KNaHg2Br6 (space group R-3)
functional: PBEsol
energy of formation: -1.06 eV per atom

MnCoPdAu6 (space group Cm)
functional: r2SCAN
energy of formation: -0.10 eV per atom

LaYCu4O8 (space group I-4)
functional: optPBE-vdW
remark: doubtful: it includes the strain energy of another functional's geometry
energy of formation: -1.87 eV per atom

ZrNb2VN4 (space group Pmm2)
functional: r2SCAN
energy of formation: -1.35 eV per atom

Zr4Pd2Bi3Sb3 (space group Fmm2)
functional: HSE06
remark: doubtful: it includes the strain energy of another functional's geometry
energy of formation: -0.57 eV per atom

Ni2AgIn (space group P-3m1)
functional: PET-OMat-S (machine-learned potential)
energy of formation: 0.05 eV per atom

SiGe3S4 (space group Cm)
functional: HSE06+D3(BJ)
energy of formation: -0.40 eV per atom

BaSrLaTaO6 (space group Cm)
functional: SCAN
remark: doubtful: it includes the strain energy of another functional's geometry
energy of formation: -3.43 eV per atom

Ni2SnTe2 (space group P63/mmc)
functional: MACE-MPA-0 (machine-learned potential)
remark: doubtful: it includes the strain energy of another functional's geometry
energy of formation: -0.26 eV per atom

Pt2Ag3 (space group P42/m)
functional: r2SCAN
energy of formation: -0.01 eV per atom

Ra2PbTeO6 (space group Fm-3m)
functional: r2SCAN+rVV10
energy of formation: -2.13 eV per atom

SrIrCoB2 (space group I-4m2)
functional: PBEsol
energy of formation: -0.45 eV per atom